TbRhSi$_3$ [I4mm]; r²SCAN; terbium 5d occupation number per atom: 2.2; occupied Tb 5d band center relative to the Fermi level: -3.41 eV; rhodium 4d occupation number per atom: 8.4; occupied Rh 4d band center relative to the Fermi level: -3.90 eV; silicon 3p occupation number per atom: 2.7; occupied Si 3p band center relative to the Fermi level: -4.33 eV
MnInGaS4 [R3m]; r2SCAN+rVV10; manganese 3d occupation number per atom: 5.3; occupied Mn 3d band center relative to the Fermi level: -2.72 eV; indium 5s occupation number per atom: 0.9; occupied In 5s band center relative to the Fermi level: -7.99 eV; indium 5p occupation number per atom: 1.5; gallium 4s occupation number per atom: 1.0
CuNiMnTe3 [P21/m]; r2SCAN+rVV10; copper 3d occupation number per atom: 9.7; occupied Cu 3d band center relative to the Fermi level: -2.91 eV; nickel 3d occupation number per atom: 8.9; occupied Ni 3d band center relative to the Fermi level: -2.17 eV; manganese 3d occupation number per atom: 5.6; occupied Mn 3d band center relative to the Fermi level: -3.11 eV
PbMn(SeO$_4$)$_2$ [R32]; r2SCAN+U; lead 6s occupation number per atom: 2.0; centroid of the occupied Pb 6s PDOS (E$_{VBM}$ = 0): -6.26 eV; lead 6p occupation number per atom: 0.8; centroid of the occupied Pb 6p PDOS (E$_{VBM}$ = 0): -3.54 eV; manganese 3d occupation number per atom: 5.1; centroid of the occupied Mn 3d PDOS (E$_{VBM}$ = 0): -1.84 eV
Ni7Pd2As2 [P-1]; r²SCAN; nickel 3d occupation number per atom: 8.9; occupied Ni 3d band center relative to the Fermi level: -1.90 eV; palladium 4d occupation number per atom: 9.3; occupied Pd 4d band center relative to the Fermi level: -3.29 eV; arsenic 4s occupation number per atom: 1.6; occupied As 4s band center relative to the Fermi level: -12.79 eV
Ga$_3$Al$_2$P$_3$S$_3$ [Pmm2]; r²SCAN; sulfur 3p occupation number per atom: 4.7; centroid of the occupied S 3p PDOS (E$_{VBM}$ = 0): -2.80 eV
Y3Cu2Ga [P4/mmm]; r²SCAN; yttrium 4d occupation number per atom: 2.2; occupied Y 4d band center relative to the Fermi level: -2.04 eV; copper 3d occupation number per atom: 9.7; occupied Cu 3d band center relative to the Fermi level: -3.18 eV; gallium 4s occupation number per atom: 1.2; occupied Ga 4s band center relative to the Fermi level: -6.42 eV
YCu$_2$In [Pmma]; r²SCAN; indium 5p occupation number per atom: 2.5; occupied In 5p band center relative to the Fermi level: -2.64 eV